Calculated properties

[r2SCAN+SOC] monoclinic tungsten diarsenide (C2/m): near-Fermi-level density of states (DOS, window half-width ≈ 0.4 eV) = 0.373 states/eV per atom
[AM05] La2BiO2 (I4/mmm), S substituting for O, 1 in 10: near-Fermi-level density of states (DOS, window half-width ≈ 0.4 eV) = 0.186 states/eV per atom
[r2SCAN+D3(BJ)] tetragonal Cu₃Sr₂Se₂O₂ (I4/mmm), neutral Se-site vacancy (V_Se), 36 atoms per supercell (remark: doubtful: a missing or small moment may come from starting with too little spin, or none): near-Fermi-level density of states (DOS, window half-width ≈ 0.4 eV) = 0.295 states/eV per atom
[DFT-PBEsol] Ca3Mg2Au3 (P-31m), neutral Ca-on-Au antisite, 48-atom cell: near-Fermi-level density of states (DOS, window half-width ≈ 0.4 eV) = 0.552 states/eV per atom
[DFT-PBEsol] Sc2AsSe (P63/mmc), Mo substituting for Sc, 1 in 16: near-Fermi-level density of states (DOS, window half-width ≈ 0.4 eV) = 0.394 states/eV per atom
[DFT-r2SCAN] tetragonal ZnNi₆Mn (P4/mmm): near-Fermi-level density of states (DOS, window half-width ≈ 0.4 eV) = 0.701 states/eV per atom, spin polarisation near the Fermi level = -42.86 %, largest local spin magnetic moment μ_spin = 3.565 Bohr magnetons
[DFT-HSE06] tetragonal La₈Sb₅Te (I4̄), Mo atom occupying a Sb lattice site (Mo_Sb) (site 2 of 2), 1 out of 10: near-Fermi-level density of states (DOS, window half-width ≈ 0.4 eV) = 0.689 states/eV per atom
[DFT-r2SCAN] orthorhombic AlGaNbTi (Pmmm), Zn atom occupying an Al lattice site (Zn_Al), 1 out of 8: near-Fermi-level density of states (DOS, window half-width ≈ 0.4 eV) = 0.524 states/eV per atom
[HSE12] cubic Rh₇Ti (Fm3̄m), neutral Rh-on-Ti antisite defect (Rh_Ti), 32 atoms per supercell: near-Fermi-level density of states (DOS, window half-width ≈ 0.4 eV) = 0.703 states/eV per atom
[OFR2] NiPtSi4 (P4/mmm): near-Fermi-level density of states (DOS, window half-width ≈ 0.4 eV) = 0.292 states/eV per atom
[r2SCAN+SOC] Ti2InN (P63/mmc), Ga substituting for In, 1 in 8: near-Fermi-level density of states (DOS, window half-width ≈ 0.4 eV) = 0.493 states/eV per atom
[DFT-r2SCAN] Pt3Ge2 (Cmcm), Sn substituting for Ge (7-fold site), 1 in 12: near-Fermi-level density of states (DOS, window half-width ≈ 0.4 eV) = 0.373 states/eV per atom
[DFT-PBEsol] trigonal Al₂Co₂Ge (P3̄m1), neutral Ge-on-Al antisite defect (Ge_Al), 30 atoms per supercell: near-Fermi-level density of states (DOS, window half-width ≈ 0.4 eV) = 0.569 states/eV per atom
[AM05] orthorhombic AlAg₅ (Cmmm), neutral Ag-site vacancy (V_Ag) (site 3 of 3), 36 atoms per supercell: near-Fermi-level density of states (DOS, window half-width ≈ 0.4 eV) = 0.300 states/eV per atom
[DFT-r2SCAN] monoclinic NiRu₃Mo₂ (Cm): near-Fermi-level density of states (DOS, window half-width ≈ 0.4 eV) = 0.973 states/eV per atom
[DFT-r2SCAN] tetragonal Sc₂Y₂CSb₂ (I4/mmm), neutral Sb-on-Y antisite defect (Sb_Y), 35 atoms per supercell: near-Fermi-level density of states (DOS, window half-width ≈ 0.4 eV) = 0.659 states/eV per atom
[SCAN+rVV10] 1T-PdSe2 (P-3m1): near-Fermi-level density of states (DOS, window half-width ≈ 0.4 eV) = 0.352 states/eV per atom
[r2SCAN+rVV10] orthorhombic W₄NbTa₃ (Pmmm), Cr atom occupying a Nb lattice site (Cr_Nb), 1 out of 4: near-Fermi-level density of states (DOS, window half-width ≈ 0.4 eV) = 0.682 states/eV per atom
[rev-vdW-DF2] orthorhombic GaCaSrSi (Amm2): near-Fermi-level density of states (DOS, window half-width ≈ 0.4 eV) = 0.425 states/eV per atom
[DFT-PBEsol] triclinic Ni₂Pd₁₃ (P1̄): near-Fermi-level density of states (DOS, window half-width ≈ 0.4 eV) = 1.577 states/eV per atom, spin polarisation near the Fermi level = -29.56 %, largest local spin magnetic moment μ_spin = 0.966 Bohr magnetons
[DFT-r2SCAN] rhombohedral AgMg₃Ba₂ (R3̄m): near-Fermi-level density of states (DOS, window half-width ≈ 0.4 eV) = 0.821 states/eV per atom
[HSEsol] tetragonal AlTiLaGe₂ (I4̄m2): near-Fermi-level density of states (DOS, window half-width ≈ 0.4 eV) = 0.502 states/eV per atom
[DFT (LDA)] monoclinic Al₈Ni₄Mg (C2/m), neutral Ni-on-Al antisite defect (Ni_Al) (10-fold site), 26 atoms per supercell: near-Fermi-level density of states (DOS, window half-width ≈ 0.4 eV) = 0.378 states/eV per atom
[DFT-r2SCAN] MgPd14In (P4/mmm), neutral In-on-Pd antisite (site 1 of 5), 32-atom cell: near-Fermi-level density of states (DOS, window half-width ≈ 0.4 eV) = 1.004 states/eV per atom